According to r²SCAN+rVV10, a top Sc atom (originally bonded to 5 O) carrying 1 acac (the surface has 1 H on its O atoms) on bare bixbyite Sc2O3(111) (1.67 nm² cell) (remark: a state may be metastable) has an outward displacement of the Sc atom of -0.06 Å and a number of the Sc atom's remaining bonds to the surface of 4.